Ti4Fe5Sb4 in P-43m (double counting: fixed, bands: r2scan, kelvin: 600) was studied in r2SCAN+DMFT at 600 K with a fixed double counting (remark: with mostly assumed scattering), where its paramagnet's electronic thermal conductivity at 600 K by DMFT equals 5.1 W/(m K).